[GGA-PBEsol] hydroxylated monoclinic HfO2(-111), with 2.3 terminal OH and 2.3 bridging OH per nm², band of the symmetric Si-C stretch of CH3 bonded to Si (one mode per cell) at the reacting site after the step O-H* + SiMe3Cl → O-SiMe3* + HCl, 1.3 nm² cell (remark: the product may have lower forms): average length of the stretching bonds = 1.876 Å
[r2SCAN+rVV10] H-saturated Si(100)-2×1 (two H per dimer, one on each Si), band of the symmetric C-H stretch of CH3 bonded to N (one mode per cell) at the reacting site after the step Si-H* + Hf(NEtMe)4 → Si-NEtMe* + HfH(NEtMe)3, cell area 1.2 nm² (remark: the product may have lower forms): average length of the stretching bonds = 1.100 Å, bond-projected interatomic force constant in Cartesian coordinates = 27.7 eV/Å²
[GGA-PBEsol] AlN(10-10) with 1 ML NH2 atop surface Al and 1 ML H atop surface N (one per site), band of the Al-N stretch of NH2 bonded to Al (mixed with the motion of the slab's own bonds; one mode per cell) at the reacting site after the step N-H* + Hf(NMe2)4 → N-Hf(NMe2)3* + HNMe2, cell area 0.9 nm² (remark: the product may have lower forms): average length of the stretching bonds = 1.842 Å
[rev-vdW-DF2] α-cristobalite SiO2(101) with 4.9 single silanols per nm², band of the Mo-O stretch of O bonded to Mo and Si (mixed with the Si-O stretch of O bonded to Mo and Si; one mode per cell) at the reacting site before the step O-MoCl4* + H2O → O-MoCl3(OH)* + HCl (earlier: MoCl5 binds at O-H and loses Cl as HCl), 1.6 nm² cell: average length of the stretching bonds = 1.803 Å
[GGA-PBEsol] hydroxylated alpha-Al2O3 (0001) carrying 15.3 × 10¹⁴ bridging OH/cm², band of the O-H stretch of OH bonded to two Al and Hf (one mode per cell) at the reacting site after the step O-H* + Hf(OMe)4 → O-Hf(OMe)3* + MeOH, cell area 1.4 nm² (remark: the product may have lower forms): average length of the stretching bonds = 0.980 Å
[GGA-PBEsol] β-Si3N4(0001) (NH2: 6.0 nm⁻², NH: 6.0 nm⁻²), band of the antisymmetric N-H stretch of NH2 bonded to Si (one mode per cell) at the reacting site after the step N-H* + MoF6 → N-MoF5* + HF, cell area 1.5 nm² (remark: the product may have lower forms): average length of the stretching bonds = 1.022 Å
[r2SCAN+rVV10] bare Ru(0001), band of the Ru-N stretch of NH2 bonded to N and Ru (mixed with the skeletal bend at NH bonded to N and two Ru; one mode per cell) at the reacting site after the step N2H4 → NHNH2* + H* (N2H4 dissociates at a bond to H), 1.0 nm² cell (remark: the product may have lower forms): average length of the stretching bonds = 2.174 Å, bond-projected interatomic force constant in Cartesian coordinates = 5.2 eV/Å², proportion of the band due to the named motion = 49 %
[rev-vdW-DF2] OH/H-terminated Ge(100)-(2×1) (one of each per dimer, all OH on the same side of the dimer row), band of the O-H stretch of OH bonded to Ge (the higher in wavenumber of 2 such; one mode per cell) at the reacting site after the step O-H* + HfCl4 → O-HfCl3* + HCl, cell area 1.3 nm² (remark: the product may have lower forms): average length of the stretching bonds = 0.975 Å
[GGA-PBEsol] (0001)-oriented SiC (4H polytype) with one hydrogen atom bonded to each uppermost silicon atom, band of the Si-H stretch of SiH bonded to three C (the lower in wavenumber of 2 such; 2 modes per cell) at the reacting site after the step Si-H* + HfCl4 → Si-HfCl3* + HCl, cell area 1.0 nm² (remark: the product may have lower forms): average length of the stretching bonds = 1.547 Å
[rev-vdW-DF2] hydroxylated MgO(111), with 13.1 bridging OH per nm², band of the O-H stretch of weakly hydrogen-bonded OH bonded to three Mg and Mo (2 modes per cell) at the reacting site after the step O-H* + MoO2Cl2 → O-MoO2Cl* + HCl, 0.9 nm² cell (remark: the product may have lower forms): average length of the stretching bonds = 0.974 Å
[r2SCAN+rVV10] clean Mo(110) surface, band of the Hf-Cl stretch of Cl bonded to Hf (one mode per cell) at the reacting site after the step HfCl4 → HfCl3* + Cl*, cell area 1.1 nm² (remark: the product may have lower forms): average length of the stretching bonds = 2.334 Å, bond-projected interatomic force constant in Cartesian coordinates = 13.3 eV/Å²
[rev-vdW-DF2] sphalerite-type ZnS(110) with a 2:1 mix of molecular and dissociated (SH + H) H2S, totaling one molecule per surface Zn, band of the S-H stretch of SH2 bonded to Zn (the 3rd highest in wavenumber of 6 such; one mode per cell), cell area 1.2 nm²: average length of the stretching bonds = 1.385 Å